Computed values

| compound | space group | method | formation enthalpy [eV/atom] |
|---|---|---|---|
| Mg8AgAu2 | C2/m, no. 12 | DFT (r2SCAN) | -0.27 |
| C22H34CoN2O20Zn | P-1, no. 2 | r2SCAN+U+rVV10 | -0.70 |
| Y3InTe | P21/m, no. 11 | r2SCAN+rVV10 | -0.85 |
| La6AuS5 | C2/m | r2SCAN+rVV10 | -2.17 |